At the DD-RSH-CAM level, Li2C6N9H2Cl (space group P1) shows a calculated DD-RSH-CAM minimum direct gap minus fundamental gap of 0.03 eV. According to DD-RSH-CAM with spin-orbit coupling, CdSnF6 (space group R-3) has a calculated DD-RSH-CAM minimum direct gap minus fundamental gap of 0.00 eV. According to DD-RSH-CAM with spin-orbit coupling, Cs2S5 (space group P212121) has a calculated DD-RSH-CAM minimum direct gap minus fundamental gap of 0.00 eV. According to DD-RSH-CAM with spin-orbit coupling, Ga3AlP4 (space group I-42m) has a calculated DD-RSH-CAM minimum direct gap minus fundamental gap of 0.00 eV. According to DD-RSH-CAM with spin-orbit coupling, Li2SrSiSe4 (space group I-42m) has a calculated DD-RSH-CAM minimum direct gap minus fundamental gap of 0.00 eV. According to DD-RSH-CAM with spin-orbit coupling, Mg2HgTe3 (space group Cc) has a calculated DD-RSH-CAM minimum direct gap minus fundamental gap of 0.00 eV. According to DD-RSH-CAM with spin-orbit coupling, RbLaSe4 (space group P4/nbm) has a calculated DD-RSH-CAM minimum direct gap minus fundamental gap of 0.69 eV. At the DD-RSH-CAM with spin-orbit coupling level, YSnF7 (space group P21) shows a calculated DD-RSH-CAM minimum direct gap minus fundamental gap of 0.00 eV. According to DD-RSH-CAM with spin-orbit coupling, BaCa2O3 (space group P-3m1) has a calculated DD-RSH-CAM minimum direct gap minus fundamental gap of 0.20 eV. At the DD-RSH-CAM with spin-orbit coupling level, SrCaP2 (space group P-62m) shows a calculated DD-RSH-CAM minimum direct gap minus fundamental gap of 0.82 eV. According to DD-RSH-CAM with spin-orbit coupling, AgAsO2 (space group C2) has a calculated DD-RSH-CAM minimum direct gap minus fundamental gap of 0.24 eV. According to DD-RSH-CAM with spin-orbit coupling, CaGaO(BO3) (space group Ccc2) has a calculated DD-RSH-CAM minimum direct gap minus fundamental gap of 0.06 eV. According to DD-RSH-CAM with spin-orbit coupling, SrGa2As2 (space group P2/m) has a calculated DD-RSH-CAM minimum direct gap minus fundamental gap of 0.00 eV. According to DD-RSH-CAM with spin-orbit coupling, Cd2ZnO3 (space group Imm2) has a calculated DD-RSH-CAM minimum direct gap minus fundamental gap of 0.00 eV. At the DD-RSH-CAM with spin-orbit coupling level, ScGaO3 (space group Pna21) shows a calculated DD-RSH-CAM minimum direct gap minus fundamental gap of 0.00 eV. According to DD-RSH-CAM with spin-orbit coupling, BiScS3 (space group R3c) has a calculated DD-RSH-CAM minimum direct gap minus fundamental gap of 0.03 eV.